Computed values

GFN1-xTB (tight binding) run on Pb4GeSe3Te2 in R3m, on the lattice of Pb4SnSe3Te2 finished: lowest optical phonon at the zone centre (negative if imaginary) = -136.9 cm⁻¹
DFT-r2SCAN run on Cu2RbCs3P2 in Pm (remark: without LO-TO splitting) finished: highest zone-center phonon frequency = 340 cm⁻¹
DFT-PBEsol run on Cd4S3O in P-43m finished: longitudinal speed of sound in a polycrystal = 4.186 km/s, transverse speed of sound in a polycrystal = 1.758 km/s, elastic Debye temperature = 209.9 K
DFT-PBEsol run on Ir4ScSr in F-43m finished: volume = 17.5 Å³ per atom
DFT-PBEsol run on Bi2O2Te in I4/mmm, -0.8% biaxial strain in the (110) plane finished: lowest optical phonon at the zone centre (negative if imaginary) = 54.09 cm⁻¹
DFT-r2SCAN run on Sn3Ti2C5 in R3m finished: volume = 14.8 Å³ per atom
DFT-PBEsol run on WC-type ZrS in P-6m2, -1% biaxial strain in the (10-10) plane finished: density of states within about 0.2 eV of the Fermi level = 0.131 states/eV per atom, energy relative to the unstrained cell = 3.085 meV/atom, mean in-plane stress, positive in tension = -2.912 GPa
MS-PBEl run on W2GaC in P63/mmc, at 1.5 GPa finished: volume = 13.1 Å³ per atom